Electrons in CsKNa2Li12Si4O16 (space group I4/m) was studied in r2SCAN + spin-orbit coupling, where its highest power factor over relaxation time (300 K) equals 3.1 ×10¹⁰ W/(m K² s), its highest power factor over relaxation time (600 K) equals 8.4 ×10¹⁰ W/(m K² s) and its highest power factor over relaxation time (900 K) equals 15 ×10¹⁰ W/(m K² s).
Hole transport in beta-ITe was studied in r2SCAN + spin-orbit coupling (remark: The undoped crystal's own electrons and holes change the coefficient by 10 μV/K or more up to 10¹⁸ per cm³ at 600 K and up to 10¹⁹ at 900 K, and the second set's often at heavier doping and lower temperature too. Those values, of which some even have their sign reversed, hang on the gap, and on giving electrons and holes the same relaxation time. r2SCAN usually makes a gap too narrow. HSE06 gives these bands a gap of 1.11 eV), where its highest power factor over relaxation time (300 K) equals 9.0 ×10¹⁰ W/(m K² s), its highest power factor over relaxation time (600 K) equals 19 ×10¹⁰ W/(m K² s) and its highest power factor over relaxation time (900 K) equals 25 ×10¹⁰ W/(m K² s).
Within r2SCAN + spin-orbit coupling, free carriers (electrons) in half-Heusler BiHfRh (remark: The undoped crystal's own electrons and holes change the coefficient by 10 μV/K or more up to 10¹⁸ per cm³ at 600 K and up to 10¹⁹ at 900 K, and the second set's often at heavier doping and lower temperature too. Those values hang on the gap, and on giving electrons and holes the same relaxation time. HSE06 gives these bands a gap of 0.76 eV) is found to have a highest power factor over relaxation time (with a coefficient of at least 100 microvolt per K, 300 K) of 1.6 ×10¹⁰ W/(m K² s).
Holes in pyrite-type RuS2 (space group Pa-3) was studied in HSE06 + spin-orbit coupling, where its highest power factor over relaxation time (300 K) equals 57 ×10¹⁰ W/(m K² s), its highest power factor over relaxation time (600 K) equals 77 ×10¹⁰ W/(m K² s) and its highest power factor over relaxation time (900 K) equals 81 ×10¹⁰ W/(m K² s).
Within r2SCAN + spin-orbit coupling, electrons in Sr2GeTe2S2 (space group P21/m) (remark: The undoped crystal's own electrons and holes change the coefficient by 10 μV/K or more up to 10¹⁹ per cm³ at 900 K, and the second set's often at heavier doping and lower temperature too. Those values hang on the gap, and on giving electrons and holes the same relaxation time. r2SCAN usually makes a gap too narrow. HSE06 gives these bands a gap of 0.99 eV) is found to have a highest power factor over relaxation time (with a coefficient of at least 100 microvolt per K, 300 K) of 5.2 ×10¹⁰ W/(m K² s), a highest power factor over relaxation time (with a coefficient of at least 100 microvolt per K, 600 K) of 15 ×10¹⁰ W/(m K² s) and a highest power factor over relaxation time (with a coefficient of at least 100 microvolt per K, 900 K) of 34 ×10¹⁰ W/(m K² s).
Within HSE06 + spin-orbit coupling, hole transport in CuGaO8S2 (space group C2/m) (remark: The holes are so heavy that they may hop rather than move in bands, which the calculation assumes) is found to have a highest power factor over relaxation time (300 K) of 7.8 ×10¹⁰ W/(m K² s), a highest power factor over relaxation time (600 K) of 6.1 ×10¹⁰ W/(m K² s) and a highest power factor over relaxation time (900 K) of 4.6 ×10¹⁰ W/(m K² s).
Hole transport in Ba6OS2Se3 (space group C2/m) was studied in r2SCAN + spin-orbit coupling, where its highest power factor over relaxation time (with a coefficient of at least 100 microvolt per K, 300 K) equals 12 ×10¹⁰ W/(m K² s).
Hole transport in tetragonal As2O5 was studied in r2SCAN + spin-orbit coupling (remark: The holes are so heavy that they may hop rather than move in bands, which the calculation assumes), where its highest power factor over relaxation time (300 K) equals 6.4 ×10¹⁰ W/(m K² s), its highest power factor over relaxation time (600 K) equals 12 ×10¹⁰ W/(m K² s) and its highest power factor over relaxation time (900 K) equals 14 ×10¹⁰ W/(m K² s).